Q: What does ωB97M-V//ωB97X-D3(BJ) give for the gas-phase dissociative ionization e⁻ + Ru(allyl)Br(CO)3 → Ru(allyl)(CO)3⁺ + Br + 2 e⁻ (remark: not checked against measurements)?
A: The thermochemical reaction threshold ΔE(0 K) is 9.60 eV.

Task: estimate the ωB97M-V//ωB97X-D3(BJ) result for dissociative electron attachment to gas-phase WH$_{2}$Cl$_{4}$ yielding Cl⁻ and WH$_{2}$Cl$_{3}$ (remark: not checked against measurements; a structure keeps a stray imaginary mode).
Answer: thermochemical reaction threshold ΔE(0 K) -1.03 eV

Task: estimate the r2SCAN-D4//ωB97X-D3(BJ) result for the dissociative attachment of a free electron to SiHClBr (gas phase, products SiClBr⁻ and H) (remark: not checked against measurements).
Answer: thermochemical reaction threshold ΔE(0 K) 0.74 eV

Q: What does PBE0-D3(BJ)//ωB97X-D3(BJ) give for ion-pair production in the gas phase (e + SO$_{2}$Cl → SO$_{2}$⁺ + Cl⁻ + e) (remark: not checked against measurements)?
A: The thermochemical reaction threshold ΔE(0 K) is 9.45 eV.

Q: What does PBE0-D3(BJ)//ωB97X-D3(BJ) give for the gas-phase dissociative ionization e⁻ + CuCl(NCMe) → CuCl + MeCN⁺ + 2 e⁻ (NCMe: acetonitrile) (remark: not checked against measurements)?
A: The thermochemical reaction threshold ΔE(0 K) is 13.59 eV.

Q: What does r2SCAN-D4//ωB97X-D3(BJ) give for the gas-phase dissociative ionization e⁻ + SiMe2(OMe)2 → SiMe2(OMe) + OCH3⁺ (rearranged) + 2 e⁻ (remark: not checked against measurements)?
A: The thermochemical reaction threshold ΔE(0 K) is 12.29 eV.

Q: What does r2SCAN-D4//ωB97X-D3(BJ) give for the gas-phase ion-pair formation e⁻ + C2HF → C2F⁺ + H⁻ + e⁻ (parent molecule: fluoroacetylene) (remark: not checked against measurements)?
A: The thermochemical reaction threshold ΔE(0 K) is 15.82 eV.

Q: What does B2GP-PLYP-D3(BJ)//ωB97X-D3(BJ) give for the gas-phase ion-pair formation e⁻ + Si(nPr)Cl → SiCl⁻ + nPr⁺ (rearranged) + e⁻ (remark: not checked against measurements)?
A: The thermochemical reaction threshold ΔE(0 K) is 8.93 eV.